Relaxed structures from a DFT study of interstitial O at the Si core of the Frank partial of vacancy type in SiC (P63mc)

They can include metastable forms and reference structures, such as a clean host or a free molecule. Learned potentials proposed many of the starting structures, and made any amorphous part.

The defect in the dipole's cell (C360OSi360), relaxed in r2SCAN:
721
Lattice="15.9459 -19.0004 0.0069 16.0182 19.0004 0.1043 0 0 12.3107" pbc="T T T"
Si 21.271 -10.88 0.045
C 15.938 -9.071 0.034
Si 19.472 -8.436 0.049
C 14.19 -6.49 0.049
C 21.254 -8.992 0.051
C 19.471 -6.552 0.068
Si 15.974 -5.931 0.066
Si 21.224 -5.874 0.073
C 16.016 -4.061 0.098
C 21.225 -4.016 0.092
C 10.703 -3.711 0.066
Si 17.778 -3.441 0.102
Si 22.96 -3.351 0.085
Si 12.541 -3.337 0.099
C 17.849 -1.567 0.137
C 23.053 -1.501 0.108
Si 16.113 -0.936 0.149
C 8.99 2.87 0.119
C 19.495 3.416 0.136
Si 21.26 3.964 0.119
Si 16.026 4.06 0.143
C 10.692 5.613 0.114
Si 7.127 5.754 0.068
C 21.284 5.83 0.095
C 16.009 5.934 0.117
Si 12.459 6.384 0.116
Si 17.771 6.571 0.108
C 7.134 7.661 0.066
C 12.47 8.264 0.096
C 17.77 8.463 0.089
Si 10.663 8.695 0.088
Si 15.994 9.082 0.09
C 10.665 10.578 0.068
C 12.68 -1.512 0.179
Si 10.972 -0.868 0.231
Si 21.306 -0.936 0.151
C 16.109 0.93 0.18
C 21.307 0.906 0.234
Si 19.543 1.547 0.189
Si 14.376 1.553 0.199
C 14.288 3.414 0.156
Si 10.732 3.753 0.151
C 11.036 0.921 0.289
Si 9.218 1.028 0.396
Si 6.364 0.23 1.228
C 7.997 -3.322 1.41
Si 4.465 -2.307 1.427
C 4.506 -0.357 1.356
C 25.326 0.408 1.423
C 16.815 -16.747 1.487
C 18.636 -14.196 1.528
C 13.253 -14.035 1.511
Si 15.051 -13.484 1.522
C 15.052 -11.567 1.547
C 9.737 -11.108 1.524
Si 13.294 -10.822 1.543
C 7.947 -8.396 1.504
Si 11.514 -8.152 1.541
C 6.166 -5.68 1.481
Si 7.97 -5.229 1.466
C 2.638 -2.902 1.458
Si 0.836 0.328 1.457
Si 27.269 0.515 1.541
C 6.359 2.288 1.484
Si 2.688 2.883 1.481
Si 20.42 -13.513 1.552
C 20.41 -11.584 1.577
Si 18.616 -10.994 1.566
C 18.599 -9.096 1.583
C 13.268 -8.931 1.558
C 23.928 -8.738 1.601
Si 16.83 -8.456 1.579
Si 22.119 -8.305 1.597
C 16.837 -6.568 1.602
C 22.114 -6.439 1.609
C 11.515 -6.27 1.558
Si 18.602 -5.94 1.61
Si 13.333 -5.834 1.591
Si 23.866 -5.719 1.608
C 18.628 -4.068 1.636
C 13.387 -3.985 1.634
C 23.841 -3.909 1.61
Si 15.169 -3.42 1.642
Si 20.376 -3.411 1.638
Si 9.814 -3.013 1.609
Si 25.484 -2.968 1.599
C 29.128 -2.928 1.592
Si 24.202 -1.118 1.553
C 30.969 -0.301 1.593
C 27.404 2.516 1.584
Si 29.226 3.029 1.594
Si 8.043 3.314 1.633
Si 23.911 3.758 1.571
C 8.037 5.226 1.619
C 23.95 5.615 1.585
C 18.643 5.928 1.647
Si 25.767 5.995 1.61
Si 9.782 6.106 1.645
Si 20.421 6.495 1.632
C 9.803 7.991 1.629
Si 7.988 8.383 1.606
C 15.124 8.429 1.632
C 20.422 8.38 1.618
Si 23.999 8.712 1.611
Si 13.33 8.952 1.631
Si 18.66 9.074 1.623
C 13.319 10.855 1.612
C 18.646 10.973 1.609
Si 11.51 11.319 1.602
Si 22.205 11.409 1.604
Si 16.863 11.634 1.609
C 11.493 13.244 1.587
C 16.847 13.557 1.594
Si 13.225 14.098 1.594
Si 18.645 14.172 1.585
Si 14.999 16.759 1.581
C 15.26 -1.555 1.686
C 20.448 -1.549 1.681
Si 13.536 -0.915 1.715
Si 18.702 -0.941 1.682
C 13.555 0.928 1.746
C 18.692 0.925 1.718
Si 16.951 1.563 1.71
C 11.676 3.326 1.701
C 22.113 3.341 1.664
C 16.893 3.44 1.681
Si 13.405 3.996 1.689
Si 18.642 4.052 1.672
C 13.371 5.848 1.658
Si 15.125 6.542 1.652
C 9.943 -1.179 1.798
Si 11.819 1.511 1.802
Si 22.183 1.496 1.84
C 8.76 -0.068 2.046
C 7.285 -0.562 2.616
Si 7.183 -2.514 2.905
Si 3.587 0.306 2.933
Si 24.497 1.252 2.869
C 14.066 -16.692 3.027
Si 15.897 -16.096 3.029
Si 8.848 -7.857 3.043
C 8.83 -5.957 3.022
Si 5.316 -4.952 3.013
C 5.35 -3.007 2.975
C 1.749 -0.324 2.981
C 3.605 2.239 3.01
Si 5.418 2.911 3.033
C 15.929 -14.171 3.057
Si 17.727 -13.554 3.069
Si 12.394 -13.301 3.054
C 17.725 -11.636 3.097
C 12.391 -11.388 3.075
Si 15.949 -10.969 3.092
Si 21.271 -10.882 3.124
Si 10.642 -10.576 3.066
C 15.937 -9.075 3.111
C 21.254 -8.996 3.131
C 10.601 -8.685 3.074
Si 14.178 -8.368 3.104
Si 19.474 -8.434 3.127
Si 24.802 -8.037 3.145
C 14.19 -6.491 3.127
C 19.476 -6.547 3.146
C 24.803 -6.17 3.145
Si 15.974 -5.931 3.143
Si 21.231 -5.868 3.149
Si 10.657 -5.576 3.096
Si 26.52 -5.254 3.141
C 10.703 -3.711 3.144
Si 22.983 -3.322 3.141
C 26.491 -3.322 3.137
Si 28.169 -2.33 3.126
C 23.139 -1.423 3.125
C 28.098 -0.273 3.1
Si 29.998 0.357 3.113
C 24.718 3.072 3.106
Si 26.563 3.314 3.129
C 5.395 4.875 3.084
C 26.615 5.238 3.146
Si 7.126 5.753 3.146
Si 23.085 6.309 3.137
C 7.134 7.66 3.143
C 23.084 8.188 3.147
C 10.668 10.574 3.145
C 21.308 10.839 3.145
Si 14.177 11.559 3.149
Si 19.543 11.582 3.144
C 14.151 13.5 3.136
C 19.532 13.503 3.127
Si 15.936 14.189 3.132
C 15.917 16.117 3.12
Si 17.743 16.751 3.102
C 16.016 -4.062 3.176
C 21.242 -4.002 3.166
Si 17.777 -3.44 3.179
Si 12.539 -3.338 3.176
C 17.845 -1.568 3.213
Si 16.11 -0.936 3.225
Si 21.338 -0.921 3.213
C 16.111 0.93 3.247
C 8.99 2.87 3.196
C 14.288 3.414 3.231
C 19.495 3.418 3.213
Si 10.732 3.753 3.228
Si 21.257 3.977 3.2
Si 16.027 4.059 3.216
C 10.692 5.613 3.192
C 21.283 5.839 3.172
C 16.01 5.933 3.192
Si 12.459 6.383 3.193
Si 17.771 6.571 3.182
C 12.472 8.262 3.174
C 17.77 8.463 3.165
Si 10.665 8.692 3.165
Si 21.327 8.947 3.153
Si 15.994 9.082 3.167
C 15.977 10.985 3.151
C 12.678 -1.512 3.255
Si 10.971 -0.868 3.307
C 21.266 0.91 3.334
Si 19.53 1.547 3.268
Si 14.377 1.553 3.271
C 11.034 0.921 3.365
Si 9.217 1.028 3.473
Si 6.365 0.229 4.306
C 4.508 -0.358 4.434
Si 7.97 -5.23 4.544
C 7.998 -3.322 4.488
C 2.638 -2.904 4.536
Si 4.466 -2.308 4.505
Si 0.808 0.324 4.525
C 25.258 0.448 4.491
C 16.801 -16.753 4.562
C 18.63 -14.199 4.604
C 13.244 -14.042 4.59
Si 15.042 -13.49 4.599
Si 20.418 -13.516 4.63
C 15.048 -11.572 4.625
C 9.736 -11.109 4.601
Si 18.614 -10.996 4.642
Si 13.291 -10.827 4.619
C 13.266 -8.935 4.635
C 7.947 -8.396 4.581
Si 11.513 -8.153 4.619
C 11.514 -6.27 4.635
C 6.166 -5.68 4.559
Si 24.208 -1.109 4.639
Si 27.192 0.524 4.61
C 6.36 2.287 4.562
Si 2.681 2.879 4.556
C 20.408 -11.587 4.654
C 18.599 -9.097 4.659
C 23.927 -8.745 4.681
Si 16.83 -8.458 4.655
Si 22.12 -8.305 4.674
C 16.838 -6.569 4.679
C 22.115 -6.438 4.685
Si 18.603 -5.939 4.687
Si 13.332 -5.835 4.668
Si 23.864 -5.713 4.681
C 18.631 -4.067 4.711
C 13.386 -3.985 4.711
C 23.836 -3.893 4.68
Si 15.166 -3.419 4.718
Si 20.381 -3.409 4.71
Si 9.814 -3.013 4.687
Si 25.488 -2.972 4.679
C 29.113 -2.928 4.671
C 20.464 -1.549 4.739
Si 18.705 -0.941 4.749
C 30.909 -0.306 4.653
C 27.378 2.512 4.663
Si 29.201 3.022 4.672
Si 8.043 3.314 4.71
C 22.092 3.351 4.749
Si 23.884 3.78 4.66
Si 18.635 4.056 4.746
C 8.037 5.225 4.697
C 23.94 5.629 4.671
C 13.372 5.847 4.735
C 18.641 5.931 4.723
Si 25.761 5.991 4.688
Si 9.783 6.106 4.723
Si 15.126 6.542 4.728
Si 20.417 6.506 4.707
C 9.804 7.99 4.707
Si 7.988 8.379 4.685
C 15.126 8.428 4.71
C 20.42 8.387 4.694
Si 23.999 8.713 4.688
Si 13.332 8.949 4.709
Si 18.658 9.076 4.7
C 13.322 10.85 4.691
C 18.645 10.974 4.686
Si 11.513 11.309 4.685
Si 22.205 11.408 4.682
Si 16.862 11.634 4.687
C 11.497 13.226 4.675
C 16.846 13.556 4.672
Si 13.22 14.095 4.673
Si 18.644 14.171 4.663
Si 14.98 16.755 4.656
C 15.253 -1.555 4.759
Si 13.532 -0.914 4.79
C 13.552 0.928 4.819
C 18.669 0.925 4.789
Si 16.936 1.563 4.784
C 11.675 3.326 4.778
C 16.887 3.441 4.757
Si 13.405 3.996 4.765
C 9.944 -1.179 4.876
Si 11.817 1.511 4.877
Si 22.148 1.505 4.922
C 8.761 -0.068 5.124
C 7.286 -0.563 5.694
Si 7.183 -2.514 5.983
C 1.738 -0.325 6.048
Si 3.583 0.305 6.004
Si 24.462 1.254 5.984
C 14.055 -16.693 6.103
Si 15.89 -16.098 6.105
C 15.925 -14.173 6.134
Si 17.725 -13.555 6.146
Si 12.389 -13.305 6.132
Si 10.641 -10.577 6.143
Si 8.847 -7.858 6.121
C 8.83 -5.957 6.1
Si 5.316 -4.952 6.091
C 5.351 -3.007 6.053
C 3.603 2.238 6.085
Si 5.417 2.91 6.109
C 17.724 -11.637 6.174
C 12.388 -11.391 6.154
Si 15.948 -10.971 6.168
Si 21.27 -10.883 6.201
C 15.936 -9.076 6.187
C 21.254 -8.996 6.207
C 10.601 -8.685 6.152
Si 14.177 -8.369 6.18
Si 19.473 -8.435 6.203
Si 24.802 -8.038 6.22
C 14.189 -6.491 6.204
C 19.475 -6.549 6.223
C 24.802 -6.172 6.217
Si 15.973 -5.932 6.219
Si 21.23 -5.87 6.226
Si 10.657 -5.576 6.174
Si 26.518 -5.256 6.222
C 21.238 -4.005 6.241
C 10.703 -3.711 6.222
Si 22.976 -3.324 6.216
C 26.484 -3.326 6.219
Si 28.154 -2.327 6.207
C 23.124 -1.423 6.194
C 28.045 -0.269 6.185
Si 29.968 0.357 6.188
C 24.698 3.075 6.189
Si 26.547 3.312 6.208
C 5.395 4.874 6.161
C 26.607 5.235 6.225
Si 7.126 5.752 6.223
C 21.274 5.854 6.247
Si 23.077 6.321 6.217
C 7.134 7.66 6.222
C 23.081 8.196 6.226
C 17.771 8.465 6.243
Si 10.665 8.691 6.244
Si 21.325 8.95 6.232
Si 15.994 9.082 6.245
C 10.668 10.573 6.227
C 21.307 10.841 6.223
C 15.977 10.985 6.229
Si 14.177 11.56 6.227
Si 19.542 11.583 6.222
C 14.15 13.501 6.215
C 19.532 13.503 6.205
Si 15.934 14.189 6.208
C 15.912 16.118 6.193
Si 17.739 16.749 6.176
C 16.013 -4.062 6.251
Si 17.773 -3.441 6.252
Si 12.54 -3.337 6.254
C 17.835 -1.569 6.276
C 12.68 -1.511 6.334
Si 16.103 -0.934 6.295
Si 21.322 -0.923 6.282
C 16.094 0.931 6.319
Si 14.367 1.554 6.346
Si 19.493 1.551 6.334
C 8.991 2.87 6.274
C 14.284 3.415 6.308
C 19.478 3.423 6.288
Si 10.733 3.753 6.306
Si 21.234 3.998 6.274
Si 16.023 4.061 6.293
C 10.693 5.612 6.27
C 16.009 5.935 6.27
Si 12.46 6.382 6.271
Si 17.77 6.573 6.26
C 12.473 8.261 6.252
Si 10.972 -0.868 6.386
C 11.037 0.921 6.443
C 21.219 0.909 6.393
Si 9.219 1.028 6.551
Si 6.364 0.229 7.382
C 4.505 -0.358 7.508
C 16.808 -16.75 7.634
C 6.166 -5.68 7.637
Si 7.97 -5.229 7.622
C 7.998 -3.322 7.566
C 2.638 -2.903 7.611
Si 4.465 -2.308 7.581
Si 0.816 0.327 7.594
C 6.36 2.287 7.638
Si 2.685 2.881 7.631
C 18.633 -14.198 7.68
C 13.243 -14.042 7.668
Si 15.044 -13.488 7.678
Si 20.419 -13.515 7.706
C 15.048 -11.571 7.703
C 20.409 -11.585 7.732
C 9.736 -11.109 7.679
Si 18.615 -10.995 7.718
Si 13.29 -10.826 7.696
C 18.598 -9.097 7.735
C 13.266 -8.934 7.712
Si 16.829 -8.457 7.731
C 7.946 -8.397 7.661
Si 11.513 -8.153 7.697
C 11.515 -6.27 7.713
Si 13.333 -5.834 7.745
C 23.834 -3.91 7.748
C 29.114 -2.922 7.747
Si 24.168 -1.126 7.728
C 30.924 -0.303 7.714
C 25.213 0.441 7.653
Si 27.173 0.538 7.728
C 27.376 2.51 7.74
Si 29.204 3.023 7.75
Si 23.87 3.796 7.735
C 23.935 5.64 7.749
C 16.847 13.556 7.749
Si 18.645 14.172 7.74
Si 14.983 16.757 7.729
C 23.928 -8.74 7.76
Si 22.119 -8.306 7.751
C 16.835 -6.57 7.755
C 22.112 -6.441 7.763
Si 18.598 -5.942 7.764
Si 23.864 -5.72 7.753
C 18.62 -4.071 7.785
C 13.387 -3.985 7.789
Si 15.169 -3.419 7.796
Si 20.365 -3.417 7.779
Si 9.815 -3.012 7.764
Si 25.474 -2.968 7.757
C 15.26 -1.553 7.839
C 20.419 -1.56 7.789
Si 18.678 -0.939 7.814
Si 8.043 3.314 7.788
C 16.879 3.443 7.835
C 22.067 3.383 7.812
Si 13.405 3.996 7.845
Si 18.627 4.06 7.825
C 8.037 5.225 7.774
C 13.372 5.847 7.814
C 18.638 5.934 7.802
Si 25.759 5.991 7.768
Si 9.783 6.106 7.801
Si 15.126 6.542 7.807
Si 20.415 6.505 7.79
C 9.803 7.99 7.785
Si 7.988 8.382 7.763
C 15.125 8.429 7.788
C 20.42 8.387 7.776
Si 23.997 8.712 7.769
Si 13.331 8.951 7.787
Si 18.658 9.076 7.779
C 13.319 10.853 7.769
C 18.645 10.974 7.765
Si 11.51 11.316 7.767
Si 22.205 11.408 7.761
Si 16.862 11.635 7.764
C 11.491 13.239 7.762
Si 13.219 14.099 7.752
Si 13.536 -0.913 7.87
C 13.556 0.929 7.901
C 18.629 0.926 7.852
Si 22.061 1.535 7.942
Si 16.914 1.565 7.855
C 11.676 3.326 7.857
C 9.945 -1.179 7.954
Si 11.819 1.511 7.957
C 8.762 -0.068 8.201
C 7.285 -0.562 8.77
Si 24.214 1.322 8.987
C 5.35 -3.006 9.13
Si 7.183 -2.513 9.06
C 1.744 -0.322 9.122
Si 3.585 0.307 9.08
C 14.087 -16.678 9.174
Si 15.91 -16.088 9.179
C 15.936 -14.164 9.21
Si 17.732 -13.55 9.222
Si 12.394 -13.298 9.211
C 12.389 -11.386 9.232
Si 15.953 -10.964 9.244
Si 10.64 -10.577 9.221
C 10.601 -8.685 9.23
Si 8.848 -7.857 9.199
C 8.831 -5.956 9.178
Si 5.316 -4.951 9.168
C 23.011 -1.505 9.204
C 3.605 2.24 9.162
Si 5.418 2.911 9.186
C 24.706 3.079 9.249
C 5.396 4.876 9.238
C 17.728 -11.633 9.251
Si 21.271 -10.88 9.279
C 15.937 -9.072 9.263
C 21.253 -8.993 9.286
Si 14.178 -8.367 9.257
Si 19.471 -8.437 9.281
Si 24.8 -8.027 9.302
C 19.468 -6.554 9.3
C 14.189 -6.49 9.281
C 24.799 -6.154 9.3
Si 15.973 -5.931 9.297
Si 21.22 -5.877 9.303
Si 10.658 -5.575 9.252
Si 26.512 -5.227 9.307
C 16.015 -4.061 9.33
C 21.215 -4.021 9.315
C 10.704 -3.711 9.299
Si 17.776 -3.44 9.333
Si 22.945 -3.354 9.27
Si 12.541 -3.337 9.332
C 26.473 -3.275 9.307
Si 28.174 -2.314 9.289
Si 21.258 -0.933 9.321
C 28.136 -0.244 9.262
Si 30.029 0.369 9.253
Si 26.562 3.306 9.28
C 26.611 5.232 9.305
C 10.692 5.613 9.348
Si 7.127 5.753 9.3
C 21.274 5.846 9.334
Si 23.078 6.311 9.304
Si 12.46 6.384 9.349
Si 17.77 6.572 9.341
C 7.134 7.661 9.299
C 23.081 8.189 9.307
C 12.471 8.263 9.33
C 17.77 8.464 9.322
Si 10.663 8.694 9.322
Si 21.325 8.947 9.313
Si 15.994 9.082 9.323
C 10.665 10.577 9.305
C 21.307 10.839 9.302
C 15.977 10.986 9.307
Si 14.178 11.561 9.304
Si 19.542 11.583 9.3
C 14.153 13.503 9.29
C 19.533 13.504 9.282
Si 15.936 14.191 9.285
C 15.917 16.12 9.267
Si 17.742 16.752 9.252
C 17.846 -1.566 9.364
C 12.681 -1.511 9.412
Si 16.11 -0.934 9.38
C 16.105 0.932 9.41
C 21.135 0.902 9.41
Si 14.373 1.554 9.431
Si 19.45 1.552 9.392
C 8.991 2.87 9.352
C 14.286 3.414 9.389
C 19.471 3.424 9.366
Si 10.733 3.753 9.384
Si 21.235 3.987 9.357
Si 16.024 4.06 9.375
C 16.009 5.934 9.35
Si 10.973 -0.868 9.464
C 11.037 0.921 9.522
Si 9.219 1.028 9.629
Si 6.364 0.23 10.46
C 7.998 -3.322 10.643
C 4.506 -0.357 10.586
C 16.815 -16.745 10.714
C 13.276 -14.004 10.745
C 7.947 -8.396 10.738
C 6.166 -5.68 10.714
Si 7.97 -5.229 10.699
C 2.638 -2.902 10.689
Si 4.465 -2.306 10.659
Si 0.83 0.33 10.674
C 23.689 0.749 10.727
C 6.36 2.288 10.716
Si 2.689 2.884 10.71
C 18.636 -14.194 10.759
Si 15.065 -13.466 10.754
Si 20.421 -13.513 10.784
C 15.059 -11.556 10.78
C 20.41 -11.584 10.809
C 9.733 -11.113 10.756
Si 18.616 -10.994 10.797
Si 13.296 -10.821 10.773
C 18.598 -9.097 10.814
C 13.268 -8.931 10.789
C 23.927 -8.738 10.836
Si 16.829 -8.457 10.81
Si 22.122 -8.297 10.829
Si 11.514 -8.152 10.774
C 16.835 -6.569 10.834
C 22.117 -6.427 10.84
C 11.515 -6.269 10.791
Si 18.599 -5.941 10.842
Si 13.333 -5.834 10.823
Si 23.867 -5.682 10.834
C 23.832 -3.851 10.83
Si 9.815 -3.012 10.842
C 29.131 -2.923 10.821
Si 25.444 -2.831 10.824
Si 23.859 -1.072 10.788
C 30.952 -0.296 10.799
Si 27.564 0.613 10.85
C 27.484 2.585 10.811
Si 29.272 3.081 10.824
Si 23.89 3.747 10.815
C 23.938 5.608 10.834
Si 25.758 5.987 10.842
Si 7.987 8.383 10.84
Si 23.998 8.712 10.846
C 13.319 10.855 10.846
C 18.645 10.974 10.842
Si 11.51 11.32 10.84
Si 22.205 11.409 10.838
Si 16.862 11.635 10.842
C 11.496 13.243 10.83
C 16.847 13.558 10.826
Si 13.226 14.1 10.827
Si 18.645 14.173 10.818
Si 14.998 16.762 10.807
C 18.626 -4.068 10.867
C 13.388 -3.985 10.867
Si 15.17 -3.419 10.875
Si 20.375 -3.414 10.866
C 15.261 -1.554 10.919
C 20.451 -1.551 10.898
Si 13.537 -0.914 10.949
Si 18.699 -0.94 10.91
Si 22.026 1.456 10.928
Si 8.043 3.315 10.865
C 11.676 3.326 10.935
C 22.093 3.314 10.884
C 16.886 3.44 10.918
Si 13.406 3.996 10.924
Si 18.633 4.054 10.908
C 8.037 5.226 10.852
C 13.372 5.848 10.892
C 18.64 5.93 10.884
Si 9.782 6.107 10.879
Si 15.125 6.542 10.886
Si 20.417 6.501 10.872
C 9.802 7.992 10.862
C 15.124 8.429 10.866
C 20.42 8.384 10.855
Si 13.33 8.953 10.865
Si 18.658 9.075 10.858
C 9.945 -1.179 11.032
C 13.556 0.928 10.981
C 18.671 0.926 10.959
Si 11.82 1.511 11.036
Si 16.937 1.563 10.952
O 25.997 0.452 11.121
C 8.761 -0.068 11.279
C 7.285 -0.562 11.848
Si 7.183 -2.513 12.138
Si 24.86 1.195 12.073
Si 5.316 -4.951 12.246
C 5.35 -3.006 12.208
C 1.748 -0.321 12.206
Si 3.587 0.308 12.161
C 3.606 2.241 12.241
C 14.1 -16.673 12.261
Si 15.917 -16.083 12.264
C 15.941 -14.16 12.29
Si 17.735 -13.548 12.303
Si 12.408 -13.287 12.287
C 17.729 -11.632 12.331
C 12.394 -11.38 12.309
Si 15.954 -10.963 12.326
Si 10.642 -10.577 12.297
C 10.601 -8.685 12.306
Si 14.179 -8.367 12.336
Si 8.848 -7.857 12.276
C 8.831 -5.956 12.255
Si 10.658 -5.575 12.329
C 26.479 -3.257 12.35
Si 5.419 2.912 12.265
C 24.762 3.027 12.324
C 5.396 4.876 12.316
C 15.92 16.121 12.348
Si 17.744 16.753 12.332
Si 24.801 -8.025 12.373
C 24.8 -6.151 12.37
Si 26.514 -5.219 12.363
Si 28.204 -2.308 12.36
C 28.271 -0.25 12.377
Si 30.082 0.365 12.374
Si 26.611 3.348 12.361
C 26.627 5.253 12.38
Si 23.084 6.308 12.374
C 23.082 8.187 12.383
Si 21.327 8.947 12.389
C 21.308 10.839 12.379
C 15.977 10.986 12.384
Si 14.178 11.562 12.382
Si 19.543 11.583 12.378
C 14.154 13.503 12.368
C 19.532 13.504 12.36
Si 15.937 14.191 12.363
